Calculated properties

The band of the Si-O stretch of OH bonded to Si (one mode per cell) at the reacting site after the step O-H* + InMe3 → O-InMe2* + CH4 on α-cristobalite SiO2(101) with a single-silanol density of 4.9 nm⁻² (cell area 1.6 nm²) was studied in GGA-PBEsol (remark: not checked against measurements; the product may have lower forms), where its infrared intensity (per cell, field normal to the surface) equals 31 km/mol.